First-principles data

CsZnP (space group No. 187) by GGA-PBEsol -> frequency of the lowest Γ-point optical mode (negative values denote imaginary frequencies) 68.09 cm-1